Q: What does GGA-PBEsol give for the step running along [-12-10] that results from misorientation towards (0001) on the (10-11) surface of cobalt metal [No. 194] (unreconstructed, terrace ending in a close pair of planes, one layer high, from the vicinal (30-34) surface with terraces 14.5 Å wide, second lowest-energy edge termination in PBEsol, whose least coordinated atom is Co with 7 neighbours, mean over the Co atoms with 9 neighbours within 2.92 Å)?
A: The outward displacement from the bulk site (normal to the vicinal surface) is -0.02 Å, the mean change in its bond lengths from the bulk is -0.6 %, the centre of its occupied d states (relative to the Fermi level) is -2.02 eV and the atomic magnetic moment is 1.70 μB.

Task: estimate the GGA-PBEsol result for the close-packed B-type step (triangular microfacet) on the Ti-terminated (111) surface of titanium(III) nitride [No. 225] (unreconstructed, one layer high, from the vicinal (221) surface with terraces 8.6 Å wide, lowest-energy edge termination in PBEsol at midway chemical potentials, whose least coordinated atom is Ti with 3 neighbours, with 0.67 more N atoms per period than the crystal and its terraces would have, for the Ti atom with 4 neighbours within 2.53 Å).
Answer: outward displacement from the bulk site (normal to the vicinal surface) -0.06 Å, mean change in its bond lengths from the bulk -2.2 % and centre of its occupied d states (relative to the Fermi level) -2.90 eV

Q: What does GGA-PBEsol give for a kink in a step parallel to the [1-10] direction on the (110) facet of iridium [No. 225] (unreconstructed, from the vicinal (15 17 -3) surface with kinks 8.1 Å apart and terraces 10.2 Å wide, for the Ir atom with 8 neighbours within 3.25 Å)?
A: The outward displacement from the bulk site (normal to the vicinal surface) is -0.08 Å, the mean change in its bond lengths from the bulk is -1.5 % and the centre of its occupied d states (relative to the Fermi level) is -3.08 eV.

Q: What does r²SCAN give for the (1 0 0) face of dititanium nitride [No. 136] (anti-rutile-type structure, 19.7 Å slab, relaxed in the 1×1 cell, cut between atomic planes 0.46 Å apart, with Ti outermost on both sides, for the Ti atom 1.60 Å below the outermost atom) (remark: r2SCAN probably overstates the clean faces' magnetism)?
A: The outward displacement from the bulk site is 0.20 Å, the lateral displacement from the bulk site is 0.11 Å, the Bader charge is 1.12 e, the shortest Ti-N distance is 2.113 Å and the atomic magnetic moment is 0.02 μB.

Task: estimate the r²SCAN result for the (0001) face of aluminium nitride [No. 186] (wurtzite structure, 19.9 Å slab, relaxed in the 1×1 cell, cut between atomic planes 1.90 Å apart, with Al outermost on one side and N on the other, on the side cut with Al outermost, for the N atom 0.58 Å below the outermost atom) (remark: may depend on the slab's thickness).
Answer: outward displacement from the bulk site 0.00 Å, lateral displacement from the bulk site 0.00 Å, Bader charge -2.51 e, shortest N-Al distance 1.885 Å and atomic magnetic moment 0.11 μB

Task: estimate the r²SCAN result for the (100) surface of HfO2 [P42/nmc] (tetragonal structure, 17.9 Å slab, relaxed in the 1×1 cell, cut between atomic planes 1.79 Å apart, with Hf and O outermost on both sides, for the outermost O atom) (remark: may depend on the slab's thickness).
Answer: outward displacement from the bulk site 0.20 Å, lateral displacement from the bulk site 0.95 Å, Bader charge -1.32 e and shortest O-Hf distance 2.093 Å